When TiO2 (anatase, 16 f.u.) with B on 1 of the Ti sites and F on 1 of the O sites (minimum-energy configuration among those examined, no residual stress, sp. gr. P1, anatase parent-cell axes (a ≤ b), monodomain at constant strain and 0 K) is calculated with r2SCAN+rVV10 with PBEsol's Born charges and ε∞ (remark: this method missed its lab check; the cell is polar, so this may be a frozen ferroelectric's response), the effective dielectric constant along the a axis over a ±1 MV/cm field range is 53.6, the P(1 MV/cm) − P(0) along a in the stiffer sense is 4.58 μC/cm2, the energy-storage density W at E = 1 MV/cm (E ∥ a, stiffer sense) is 2.27 J/cm³, the a-axis polarisation induced by a field of 1 MV/cm in the more polarisable sense is 4.73 μC/cm2 and the volumetric energy density on charging to 1 MV cm⁻¹ in the dielectrically softer sense along a is 2.35 J/cm³. We ran r2SCAN+rVV10 with PBEsol's Born charges and ε∞ on a rock-salt ZnO supercell with 1 of its 16 Zn atoms replaced by Be (unstressed R3m cell, pseudocubic setting a ≤ b ≤ c, monodomain, constant strain, 0 K) (remark: not checked against measurements) and found that its ε_r along c between E = −1 and +1 MV/cm is 21.9, its field-induced polarization at 1 MV/cm along c (stiffer field polarity) is 1.84 μC/cm2, its stored energy density at 1 MV/cm along c (stiffer field polarity) is 0.85 J/cm³, its field-induced polarization at 1 MV/cm along c (softer field polarity) is 1.86 μC/cm2 and its c-axis energy storage density (ESD) at 1 MV/cm for the softer polarity is 0.98 J/cm³.